With HSE06, we obtain for a P substitutional on C in aluminum tetraoxycarbide in #36 (1 in 6) (remark: doubtful: it includes the strain energy of another functional's geometry) an energy of substitution of 2.70 eV. With SOGGA, we obtain for Ga substituting for Cd (site 2 of 5) in Cd7ZnS8 in Amm2 (1 in 14) (remark: doubtful: it includes the strain energy of another functional's geometry) an energy of substitution of 0.63 eV. Calculations on an Ir substitutional on Co (8-fold site) in Ga4Co3Mn in #123 (1 in 12) with GAM (remark: doubtful: it includes the strain energy of another functional's geometry) yield an energy of substitution of -0.79 eV. With r²SCAN+D3(BJ), we obtain for an Al substitutional on Zn in ZnMgSr in #187 (1 in 12) an energy of substitution of 0.05 eV. With PBEsol, we obtain for an Y substitutional on Pt (site 2 of 3) in tetragonal AlPt3 in #127 (1 in 24) an energy of substitution of -1.17 eV. Calculations on an Al substitutional on Cd in CdCu2O4 in #88 (1 in 4) with OFR2 (remark: doubtful: it includes the strain energy of another functional's geometry) yield an energy of substitution of -3.05 eV. With r2SCAN, we obtain for a Ge substitutional on Pb (site 2 of 2) in lead titanate in #15 (1 in 8) (remark: doubtful: it includes the strain energy of another functional's geometry) an energy of substitution of 0.45 eV. Calculations on a Cr substitutional on In in IGZO in #160 (1 in 4) with r2SCAN yield an energy of substitution of -1.07 eV. Calculations on an Ag substitutional on Hg in HgGeF6 in #148 (1 in 4) with r2SCAN yield an energy of substitution of 1.36 eV. Calculations on Si substituting for Ge in TaNbGe in Pnma (1 in 8) with r2SCAN yield an energy of substitution of -0.50 eV. With r2SCAN, we obtain for a Mn substitutional on Bi in BiSc4Te3 in #139 (1 in 4) an energy of substitution of 2.07 eV. With PBEsol, we obtain for Bi substituting for Sn (next to 6 Pd and 3 Pt) in PdPtSn in P-62m (1 in 9) an energy of substitution of 1.06 eV. Calculations on a Ge substitutional on Si (6-fold site) in Au6BaSi8 in #148 (1 in 16) with optB88-vdW (remark: doubtful: it includes the strain energy of another functional's geometry) yield an energy of substitution of 0.12 eV. With r²SCAN+SOC, we obtain for a Sn substitutional on Si in Pd2CaGeSi in #107 (1 in 5) (remark: doubtful: it includes the strain energy of another functional's geometry) an energy of substitution of 0.49 eV. With LDA, we obtain for a Ta substitutional on In (7-fold site) in In7Pd3 in #229 (1 in 28) (remark: doubtful: it includes the strain energy of another functional's geometry) an energy of substitution of 2.39 eV. Calculations on a Li substitutional on Cu (site 1 of 2) in enargite-type Cu3SbS4 (1 in 12) with BEEF-vdW (remark: doubtful: it includes the strain energy of another functional's geometry) yield an energy of substitution of -1.85 eV. Calculations on a Pt substitutional on Rh (site 2 of 2) in RhNb in #10 (1 in 12) with r²SCAN+SOC yield an energy of substitution of -0.60 eV. Calculations on a Re substitutional on Cd in stannite-type CdCu2SiTe4 (1 in 4) with MS0 (remark: doubtful: it includes the strain energy of another functional's geometry) yield an energy of substitution of 4.23 eV. With r2SCAN, we obtain for a Ti substitutional on Ta (site 2 of 4) in MoTa7 in #10 (1 in 28) an energy of substitution of 0.12 eV. Calculations on a H substitutional on O (site 4 of 5) in strontium pyrotantalate in #63 (1 in 28) with HSE06 yield an energy of substitution of 5.30 eV. With LDA, we obtain for Pb substituting for In (8-fold site) in La3Zn8In3 in C2/m (1 in 6) (remark: doubtful: it includes the strain energy of another functional's geometry) an energy of substitution of 0.20 eV. Calculations on an I substitutional on S (site 3 of 3) in Ag4Rb2S3 in #12 (1 in 12) with PET-OMat-S+D3(BJ) (machine-learned potential) yield an energy of substitution of 0.11 eV. With LDA, we obtain for a Ta substitutional on Fe in iron disilicide in #123 (1 in 8) (remark: doubtful: it includes the strain energy of another functional's geometry) an energy of substitution of 2.94 eV. Calculations on an In substitutional on Zn (site 2 of 2) in ordered Cd0.25Hg0.25Zn0.5Se in #1 (1 in 8) with optPBE-vdW (remark: doubtful: it includes the strain energy of another functional's geometry) yield an energy of substitution of 0.71 eV.